clean Si(001)-2×1 with its top two layers of Ge, reaction SiHCl3(g) → SiHCl2* + Cl* (dissociative adsorption; the two halves go to the two atoms of one dimer) at whichever two nearby dimer atoms give the lowest path (bare Ge and bare Ge), in-plane supercell area 2.36 nm² by transition-state theory on rev-vdW-DF2//r²SCAN+rVV10 (remark: r2SCAN+rVV10 missed its lab check on barriers) -> lg(r/s⁻¹) per free surface site, gas → TS, 1 Torr, 400 °C -0.3, lg(r/s⁻¹) per free surface site, gas → TS, 1 Torr, 600 °C 0.0, lg(r/s⁻¹) per free surface site, gas → TS, 1 Torr, 800 °C 0.3, lg(r/s⁻¹) per free surface site, gas → TS, 1 Torr, 1000 °C 0.5, log10 of the rate constant in s⁻¹ from the adsorbed state at 400 °C 8.4, log10 of the rate constant in s⁻¹ from the adsorbed state at 600 °C 9.1